{"formula": "diamond cubic Si", "sg": "Fd-3m", "case": "Ge on Si's site next to interstitial N, charge 0, spin 1/2, about Cs symmetry, nucleus: Si with 1 N at 1.77 Å and 4 Si at 2.33 to 2.66 Å, 2.66 Å from the atom with the most spin", "xc": "DD-PBE0 on HSE06 geometries", "remark": "rough, as it's sensitive to the k-mesh; the isotropic part lacks core polarization", "isotropic ²⁹Si hyperfine coupling a [MHz]": -21.0, "axial ²⁹Si hyperfine coupling b (A∥ = a + 2b) [MHz]": -1.49}
{"formula": "4H-SiC", "sg": "P63mc", "case": "Si antisite on the C site, 4H polytype, charge +1, spin 1/2, on the quasi-cubic site of C, about C1 symmetry, nucleus: Si with 4 C at 1.88 to 1.90 Å, 4.78 Å from the atom with the most spin", "xc": "DD-PBE0 on HSE06 geometries", "remark": "rough, as it's sensitive to the k-mesh; the isotropic part lacks core polarization", "isotropic ²⁹Si hyperfine coupling a [MHz]": 8.48, "axial ²⁹Si hyperfine coupling b (A∥ = a + 2b) [MHz]": -3.64}